{"compound": "pseudomorphic Re/Ag(110)", "method": "PBEsol", "remark": "the same calculation in r2SCAN+rVV10 missed its lab check on wetting", "energy per atom to add monolayer 1 from the unstrained bulk metal (negative if it wets) [eV]": 3.85, "energy per atom to add monolayer 2 from the unstrained bulk metal [eV]": -0.89, "energy per atom to add monolayer 3 from the unstrained bulk metal [eV]": -0.05, "change in surface energy from the first monolayer, against the bulk metal [J/m²]": 5.30, "binding energy per atom of the first monolayer against free atoms (positive if bound) [eV]": 4.94, "energy per atom to bury the first monolayer under the substrate's top layer [eV]": -0.99}
{"compound": "pseudomorphic Ta on Mo(110)", "method": "rev-vdW-DF2", "remark": "the same calculation in r2SCAN+rVV10 missed its lab check on wetting", "energy per atom to add monolayer 1 from the unstrained bulk metal (negative if it wets) [eV]": -0.26, "energy per atom to add monolayer 2 from the unstrained bulk metal [eV]": -0.05, "energy per atom to add monolayer 3 from the unstrained bulk metal [eV]": 0.07, "change in surface energy from the first monolayer, against the bulk metal [J/m²]": -0.59, "binding energy per atom of the first monolayer against free atoms (positive if bound) [eV]": 8.51, "energy per atom to bury the first monolayer under the substrate's top layer [eV]": -0.01}
{"compound": "pseudomorphic Co/Ir(111)", "method": "PBEsol", "remark": "the same calculation in r2SCAN+rVV10 missed its lab check on wetting", "energy per atom to add monolayer 1 from the unstrained bulk metal (negative if it wets) [eV]": 0.22, "energy per atom to add monolayer 2 from the unstrained bulk metal [eV]": 0.06, "energy per atom to add monolayer 3 from the unstrained bulk metal [eV]": 0.31, "change in surface energy from the first monolayer, against the bulk metal [J/m²]": 0.56, "binding energy per atom of the first monolayer against free atoms (positive if bound) [eV]": 5.60, "energy per atom to bury the first monolayer under the substrate's top layer [eV]": -0.23}
{"compound": "pseudomorphic Zn film on the bare TiN(100) surface", "method": "rev-vdW-DF2", "remark": "the same calculation in r2SCAN+rVV10 missed its lab check on wetting", "energy per atom to add monolayer 1 from the unstrained bulk metal (negative if it wets) [eV]": 0.38, "energy per atom to add monolayer 2 from the unstrained bulk metal [eV]": 0.11, "energy per atom to add monolayer 3 from the unstrained bulk metal [eV]": 0.02, "change in surface energy from the first monolayer, against the bulk metal [J/m²]": 0.69, "binding energy per atom of the first monolayer against free atoms (positive if bound) [eV]": 0.72}
{"compound": "pseudomorphic Ti/Ru(0001)", "method": "RPBE", "remark": "the same calculation in r2SCAN+rVV10 missed its lab check on wetting", "energy per atom to add monolayer 1 from the unstrained bulk metal (negative if it wets) [eV]": -0.21, "energy per atom to add monolayer 2 from the unstrained bulk metal [eV]": 0.13, "energy per atom to add monolayer 3 from the unstrained bulk metal [eV]": 0.19, "change in surface energy from the first monolayer, against the bulk metal [J/m²]": -0.52, "binding energy per atom of the first monolayer against free atoms (positive if bound) [eV]": 5.02, "energy per atom to bury the first monolayer under the substrate's top layer [eV]": -0.43}
{"compound": "pseudomorphic Co on Ag(111)", "method": "r²SCAN+rVV10", "remark": "this method missed its lab check on wetting; the reference is hcp Co, though this method puts fcc lower", "energy per atom to add monolayer 1 from the unstrained bulk metal (negative if it wets) [eV]": 1.21, "energy per atom to add monolayer 2 from the unstrained bulk metal [eV]": 0.22, "energy per atom to add monolayer 3 from the unstrained bulk metal [eV]": 0.38, "change in surface energy from the first monolayer, against the bulk metal [J/m²]": 2.70}
{"compound": "pseudomorphic V/Ru(0001)", "method": "RPBE", "remark": "the same calculation in r2SCAN+rVV10 missed its lab check on wetting", "energy per atom to add monolayer 1 from the unstrained bulk metal (negative if it wets) [eV]": 0.09, "energy per atom to add monolayer 2 from the unstrained bulk metal [eV]": -0.11, "energy per atom to add monolayer 3 from the unstrained bulk metal [eV]": 0.08, "change in surface energy from the first monolayer, against the bulk metal [J/m²]": 0.22, "binding energy per atom of the first monolayer against free atoms (positive if bound) [eV]": 4.74}
{"compound": "pseudomorphic Au on Rh(100)", "method": "rev-vdW-DF2", "remark": "the same calculation in r2SCAN+rVV10 missed its lab check on wetting", "energy per atom to add monolayer 1 from the unstrained bulk metal (negative if it wets) [eV]": -0.49, "energy per atom to add monolayer 2 from the unstrained bulk metal [eV]": 0.05, "energy per atom to add monolayer 3 from the unstrained bulk metal [eV]": 0.08, "change in surface energy from the first monolayer, against the bulk metal [J/m²]": -1.07, "binding energy per atom of the first monolayer against free atoms (positive if bound) [eV]": 3.86, "energy per atom to bury the first monolayer under the substrate's top layer [eV]": 1.04}
{"compound": "pseudomorphic Re film on the bare ZrN(100) surface", "method": "r²SCAN+rVV10", "remark": "this method missed its lab check on wetting", "energy per atom to add monolayer 1 from the unstrained bulk metal (negative if it wets) [eV]": 2.84, "energy per atom to add monolayer 2 from the unstrained bulk metal [eV]": -1.02, "energy per atom to add monolayer 3 from the unstrained bulk metal [eV]": 0.53, "change in surface energy from the first monolayer, against the bulk metal [J/m²]": 4.34, "binding energy per atom of the first monolayer against free atoms (positive if bound) [eV]": 5.12}
{"compound": "pseudomorphic Os overlayer on bare WC(0001)-W", "method": "RPBE", "remark": "the same calculation in r2SCAN+rVV10 missed its lab check on wetting", "energy per atom to add monolayer 1 from the unstrained bulk metal (negative if it wets) [eV]": -0.17, "energy per atom to add monolayer 2 from the unstrained bulk metal [eV]": 0.46, "energy per atom to add monolayer 3 from the unstrained bulk metal [eV]": 0.07, "change in surface energy from the first monolayer, against the bulk metal [J/m²]": -0.38, "binding energy per atom of the first monolayer against free atoms (positive if bound) [eV]": 7.77}
{"compound": "pseudomorphic Mo/TiN(111) with 1.0 ML of O substituting for the next N layer", "method": "RPBE", "remark": "the same calculation in r2SCAN+rVV10 missed its lab check on wetting; an idealized termination", "energy per atom to add monolayer 1 from the unstrained bulk metal (negative if it wets) [eV]": 2.19, "energy per atom to add monolayer 2 from the unstrained bulk metal [eV]": -0.22, "energy per atom to add monolayer 3 from the unstrained bulk metal [eV]": 0.65, "change in surface energy from the first monolayer, against the bulk metal [J/m²]": 4.53, "binding energy per atom of the first monolayer against free atoms (positive if bound) [eV]": 3.47}
{"compound": "pseudomorphic Ag on Pt(110)", "method": "r²SCAN+rVV10", "remark": "this method missed its lab check on wetting; the slab's magnetism may be an artefact", "energy per atom to add monolayer 1 from the unstrained bulk metal (negative if it wets) [eV]": -0.64, "energy per atom to add monolayer 2 from the unstrained bulk metal [eV]": -0.05, "change in surface energy from the first monolayer, against the bulk metal [J/m²]": -0.94, "binding energy per atom of the first monolayer against free atoms (positive if bound) [eV]": 3.81, "energy per atom to bury the first monolayer under the substrate's top layer [eV]": 0.72}